Computed values

formula & space group & system & functional & remark & result \\
\hline
dissociation of adsorbed SiBr$_{2}$CH$_{3}$ into adsorbed CH$_{3}$ and SiBr$_{2}$ on the Si-terminated (112) surface of tetragonal WSi$_{2}$ & - & - & rev-vdW-DF2 & this method missed its lab check; only an estimate, as no saddle converged & E$_{TS}$ − E$_{IS}$, with the adsorbed reactant as initial state 0.97 eV \\
SiBrCl$_{2}$_ads → SiCl$_{2}$_ads + Br_ads on silicon-terminated Mo$_{3}$Si(110) & - & - & r2SCAN+rVV10//rev-vdW-DF2 & not checked against measurements & energy of reaction with all species adsorbed separately 0.01 eV \\
amorphous phase of InGaZnO$_{4}$ (3 K/ps quench) & - & O atom (neighbours Ga at 1.92 Å (which has 4 O), Zn at 1.94 Å (4 O), Ga at 2.00 Å (4 O), Ga at 2.18 Å (5 O); 2.53 Å from the defect) at interstitial H (charge 0; as H on metal; nearest metals Zn at 1.8 Å, Zn at 2.1 Å, In at 2.6 Å, Zn at 2.8 Å and In at 3.1 Å) & LAK on r2SCAN geometries & a learned potential made the glass; the structure isn't a minimum in HSE06; this form is never the stable one in HSE06 & A$_{iso}$(¹⁷O) -22.4 MHz; smallest-magnitude ¹⁷O A-tensor principal component -12.7 MHz; ¹⁷O hyperfine coupling A$_{yy}$ (intermediate-magnitude principal value) -12.8 MHz; ¹⁷O hyperfine principal value (largest in magnitude) -41.7 MHz \\
aqueous cleavage of the Sn-O bond of Sn(OH)3-OSi(OH)3 (a cluster model of a silicate of Sn) by water & - & 3 further explicit waters, in pure water, hydrolysis & LC-ωPBE-D3(BJ)/SMD//B3LYP-D4 & this method missed its lab check; the change with temperature is unreliable; rough, as its top isn't a saddle; the metal has fewer neighbors than in many solids, so may react far more easily than its film; the metal may hold too few waters; ωB97M-V's barriers on metals are below measured ones; forms with a further bridge, which can be much lower, were left out & log10 of the Eyring rate constant per bond (s⁻¹) in pure water at 80 °C 5.8; log10 of the Eyring rate constant per bond (s⁻¹) in pure water at 160 °C 6.9 \\
gas-phase reaction ZrCp(NMe2)3 → Zr(NMe2)3 + Cp & - & - & a collision-limit estimate on PBE0-D3(BJ) & not checked against measurements & upper-limit estimate of log10(k$_{∞}$ / s⁻¹) at T = 200 °C -22.8; upper-limit estimate of log10(k$_{∞}$ / s⁻¹) at T = 300 °C -15.3; upper-limit estimate of log10(k$_{∞}$ / s⁻¹) at T = 400 °C -10.0 \\
GaSb & F$\bar{4}$3m, #216 & (110) APB, with 10×10²⁰ free holes per cm³ & LDA on r2SCAN geometries & not checked against measurements & fault energy per unit area 155 mJ/m² \\
NH$_{2}$NH(ads) on Ir(111) (1.9 CH3C5H4/nm² preadsorbed) & - & 1.61 nm² cell & r2SCAN+rVV10//rev-vdW-DF2 & the same calculation in rev-vdW-DF2 missed its lab check on clean surfaces; the clean surface's cell may differ in width & change in adsorption energy relative to the clean surface (positive = weaker binding) 0.53 eV \\
reaction AlH$_{2}$(NH$_{2}$)(g) + e⁻ → AlH$_{2}$⁺(g) + NH$_{2}$(g) + 2e⁻ & - & - & ωB97M-V//ωB97X-D3(BJ) & not checked against measurements & thermodynamic threshold (T = 0 K) 11.69 eV \\
amorphous Al$_{2}$O$_{3}$ surface at a coverage of 7.2 OH per nm² & - & surface O atom (bonded to H and 2 Al; donating an H bond to O; 2.5 Å below the adsorbate-free surface's top heavy atom) beside intact adsorbed AlCl3, coverage 0.90 per nm² & r2SCAN ΔSCF on r2SCAN+rVV10 geometries & its lab check passed, but had no case like this; one small patch, and a learned potential made the glass; the surface is metastable, as it has a lower form; a bond of the surface opens & binding energy E$_{b}$ of the oxygen 1s level with respect to the vacuum level of the surface without adsorbates (calibrated to one measured line) 538.03 eV; O 1s CLS relative to the substrate component 2.00 eV; initial-state component of the O 1s binding energy shift with respect to the substrate line 1.41 eV; core-hole screening contribution to the O 1s BE shift relative to the substrate signal 0.59 eV \\
Rh(CH$_{2}$CHCH)(CO)$_{2}$ adsorption on Si-terminated MnP-type RhSi(011), axes ordered b < a < c & - & - & rev-vdW-DF2 & - & Bader charge on the adsorbate (net) -1.59 e; ΔΦ upon adsorption (1 adsorbate per 1.58 nm²) 0.13 eV; highest harmonic vibrational frequency of the adsorbate 2995 1/cm \\
amorphous multicomponent oxide with In, Ga and Zn cations in a mole ratio of 2:1:1 & - & O atom (bonded to 2 In and 1 Zn; 3.31 Å from the defect) at an O vacancy holding two H (charge 0; as two H on metals; the missing O was bonded to 1 In, 1 Ga and 2 Zn; nearest metals In at 1.9 Å, Ga at 2.0 Å, Zn at 2.1 Å, Zn at 2.2 Å and Zn at 3.6 Å) & r²SCAN & not checked against measurements; a learned potential made the glass; with the core hole its sign may differ & initial-state ΔBE(O 1s) vs. the O mean in the defect-free film -0.46 eV; O 1s binding energy shift in the initial-state approximation, relative to the same atom without the defect 0.01 eV \\
aqueous cleavage of the Ga-O bond of Ga(OH)2(H2O)-OZn(OH)(H2O)2 (a cluster model of an oxide of In, Ga, Zn or Sn, such as IGZO or ITO) by HF with H3O⁺ & - & 3 further explicit waters, etchant at 1 mol/L, its parts already together, a path on which the metal first binds the new group & ωB97M-V/SMD//B3LYP-D4 & this method missed its lab check; includes the metal's uptake of water; the metal may hold too few waters; forms with a further bridge, which can be much lower, were left out & ΔG(separated reactants → reactant complex) at 25 °C -75.1 kJ mol⁻¹; ΔG of TS1 for Ga-F bond formation at 25 °C with respect to the separate reactants -44.2 kJ mol⁻¹; relative Gibbs energy ΔG of the intermediate (bond uncleaved, incoming non-water group bound to the metal, 25 °C, separated reactants as zero) -105.1 kJ mol⁻¹; G$_{rel}$ of transition state 2 (H transfer and Ga–O bond rupture, 25 °C, zero at the isolated reactants) -36.5 kJ mol⁻¹; Gibbs free energy change from the separated reactants to the product complex at 25 °C -86.0 kJ mol⁻¹ \\
amorphous multicomponent oxide with In, Ga and Zn cations in a mole ratio of 1:1:2 & - & O atom (bonded to 1 In, 1 Ga and 2 Zn; 2.80 Å from the defect) at an O vacancy holding one H (charge -1; as H on metal; the missing O was bonded to 2 Ga and 1 Zn; nearest metals Ga at 1.6 Å, Zn at 2.0 Å, In at 3.0 Å, Zn at 3.2 Å and Zn at 3.4 Å) & HSE06 on r2SCAN geometries & such values missed their lab check; a learned potential made the glass; it may ionize in a larger cell; metals trap two of the electrons, and in HSE06 such forms are almost never as stable as charge +1; includes a lasting rearrangement of the glass & ¹⁷O quadrupole coupling C_Q (eQV_zz/h) 2.29 MHz \\
amorphous multicomponent oxide with In, Ga and Zn cations in a mole ratio of 1:1:4 & - & O atom (bonded to 2 Ga and 1 Zn; 2.51 Å from the defect) at an O vacancy (charge +2; the missing O was bonded to 1 Ga and 3 Zn; nearest metals Zn at 1.8 Å, Zn at 2.3 Å, Zn at 2.3 Å, Ga at 2.3 Å and Ga at 3.2 Å) & r²SCAN & not checked against measurements; a learned potential made the glass; includes a lasting rearrangement of the glass; without the cell's charged background, about 0.2 eV higher per unit of positive charge; with the core hole its sign may differ & initial-state ΔBE(O 1s) vs. the O mean in the defect-free film 0.10 eV; O 1s binding energy shift in the initial-state approximation, relative to the same atom without the defect -0.18 eV \\
zinc-blende GeSi & F-43m & Al on Ge's site, ordered model, charge -1, no free-carrier scattering & r2SCAN + T-matrix and Boltzmann transport & this method missed its lab check on dopants that give free carriers; the real, disordered material conducts heat much less well & number density of defects degrading the 300 K lattice thermal conductivity by 10% 2e+19 cm⁻³; number density of defects degrading the 300 K lattice thermal conductivity by 50% 2.5e+20 cm⁻³ \\
bare tetragonal W2N(001), of the β-Mo2N type & - & MoO2Cl2 adsorbed, 1.46 nm² cell, gas at 10 Pa & transition-state theory on optB88-vdW//r2SCAN+rVV10 & not checked against measurements; its electronic state is in doubt; the slab has a lower form & log10 of the equilibrium site occupancy (fraction of sites) by the intact molecule at 250 °C, neglecting reactions 0.0 \\
a 3-layer stack of GaSe in AbbA BccB AbbA stacking & - & sites lettered from the bottom, anions in capitals & rev-vdW-DF2 & not checked against measurements & energy of the valence band top measured from the vacuum level above -5.501 eV; energy of the conduction band bottom with the top-side vacuum level set to zero -4.358 eV \\
H2O adsorbed on Ru(0001), with a quarter layer of O in hcp hollows (2×2) & - & coverage 0.99 per nm², intact & vdW-DF2 & - & d$_{min}$(O_ads-Ru_surf) 2.37 Å \\
Rh & Fm$\bar{3}$m, #225 & P diffusing interstitially, at the highest saddle for diffusion in three dimensions, P next to 4 Rh & r²SCAN & rough, from a coarse k-mesh & V$_{rel}$ 21.7 Å^3 \\
isolated neutral O–Cu atom pair & - & lowest electronic state found, head-on collision, by centre-of-mass energy & scalar-relativistic CCSD(T) & not checked against measurements & closest-approach distance at 1000 eV 0.3862 Å; closest-approach distance at 3000 eV 0.2425 Å \\
O at an interstitial site in amorphous In-Ga-Zn oxide (In:Ga:Zn = 1:3:6 at. ratio) & - & at a site where it rests at charge 0 as a peroxide ion, with O bonded to Ga at 1.92 Å, Zn at 2.02 Å, and O bonded to Zn at 2.05 Å, Zn at 2.06 Å, In at 2.65 Å & r²SCAN & a learned potential made the glass; not checked against measurements, and a related check on crystals missed; a single hole may be bound too weakly; one site in one model & (0/-1) CTL below the CBM 0.95 eV; (-1/-2) CTL below the CBM 0.87 eV; (0/-1) CTL above the VBM 0.40 eV; (-1/-2) CTL above the VBM 0.48 eV \\
SiHN(C(CH$_{3}$)(NCH$_{3}$))(CH$_{3}$)* → SiN(C(CH$_{3}$)(NCH$_{3}$))(CH$_{3}$)* + H* on the Si-terminated NiSi$_{2}$(111) surface & - & - & RPBE//rev-vdW-DF2 & not checked against measurements & energy of reaction with all species adsorbed separately -0.19 eV \\
Ti3P-type Ta$_{3}$Si & - & - & RPBE//rev-vdW-DF2 & not checked against measurements & formation free energy at 200 °C including harmonic vibrational contributions -0.420 eV atom⁻¹; formation free energy at 300 °C including harmonic vibrational contributions -0.416 eV atom⁻¹; formation free energy at 400 °C including harmonic vibrational contributions -0.412 eV atom⁻¹ \\
reaction Ru(acac)3* + H* → Ru(acac)2* + Hacac* on Ru/Si-terminated CsCl-type RuSi(110) & - & Hacac: acetylacetone (enol), acac: acetylacetonate & optB88-vdW//rev-vdW-DF2 & the same calculation in rev-vdW-DF2 missed its lab check; the path may rise further; only an estimate, as no saddle converged & E$_{a}$ relative to separately adsorbed reactants 1.10 eV \\
the gas-phase dissociative ionization e⁻ + HN3 → N2H + N⁺ + 2 e⁻ & - & parent molecule: hydrazoic acid & CCSD(T)//ωB97X-D3(BJ) & - & thermodynamic threshold (T = 0 K) 18.77 eV \\
TiO$_{2}$ (anatase, 8 f.u.) with Ti partially replaced by 2 Ga and 2 Sb & - & lowest arrangement found, stress-free, space group P2, the ideal anatase cell's axes a ≤ b & GGA-PBEsol & not checked against measurements; includes local shifts around the defects & average Ti polar off-centering along a 0.030 Å; polar displacement parallel to b averaged over titanium sites 0.030 Å; polar displacement parallel to c averaged over titanium sites 0.000 Å; polarization estimated from nominal ionic charges 1.8 μC/cm² \\
gas-phase reaction CoI2 + SiH4 → CoHI + SiH3I & - & - & PBE0-D3(BJ) & spin-orbit coupling is treated only roughly & modulus of the imaginary harmonic frequency of the transition structure 126 1/cm; Si···H separation in the TS structure for the bond undergoing scission 1.802 Å; Co···I separation in the TS structure for the bond undergoing scission 2.589 Å; R$_{TS}$(Co-H) for bond formation 1.628 Å; R$_{TS}$(I-Si) for bond formation 2.683 Å \\
clean Pt(111) surface after uptake of 11.2 I atoms/nm² & - & reaction I(g) → I(surface), 0.80 nm² cell & r2SCAN+rVV10 & this method missed its lab check; a rebuilt layer, which a real surface needn't reach; r2SCAN+rVV10's magnetism here may be an artefact & ΔE$_{r}$ averaged over coverage from 0 to this value -2.14 eV \\
Ru/Cu(100) (single adatom, 3% biaxial compression) & - & - & transition-state theory on PBEsol with r2SCAN+rVV10's prefactor & not checked against measurements; the prefactor is assumed, and may be tenfold off & exchange frequency per pathway with a surface atom at 25 °C 0.026 s⁻¹; exchange frequency per pathway with a surface atom at 100 °C 18 s⁻¹; exchange frequency per pathway with a surface atom at 250 °C 32000 s⁻¹; exchange frequency per pathway with a surface atom at 400 °C 2e+06 s⁻¹ \\
hydroxylated monoclinic ZrO2(-111), with 4.5 bridging OH per nm² & - & reaction [C4H9O]* + Ru(tmm)(CO)3 → [C4H9O]Ru(tmm)(CO)2* + CO (Ru(tmm)(CO)3 = tricarbonyl(trimethylenemethane)ruthenium) at a full inhibitor layer of butanal (bound by butanal + H* → C4H9O*; 3.0 per nm²), less one molecule per cell,, 1.33 nm² cell & ωB97M-V//r2SCAN+rVV10 & not checked against measurements; the separated products may be too high & net reaction energy with reactants and products at infinite separation 0.87 eV \\
amorphous Ni5Al3 & - & melt-quenched & GGA-PBEsol & a learned potential made the glass & gravimetric density 6.62 g cm⁻³; volume change from the Cmmm crystal with as many atoms (uncertain by 0.5 points or more) 4 % \\
an isolated pair of neutral Kr and Ir atoms & - & lowest electronic state found, relative to the separate atoms & scalar-relativistic Hartree-Fock & not checked against measurements & E$_{int}$ at R = 0.35 Å 9444.7 eV; E$_{int}$ at R = 0.4 Å 6499.2 eV; E$_{int}$ at R = 0.45 Å 4585.5 eV; E$_{int}$ at R = 0.5 Å 3262.7 eV; E$_{int}$ at R = 0.6 Å 1719.0 eV; E$_{int}$ at R = 0.7 Å 983.3 eV \\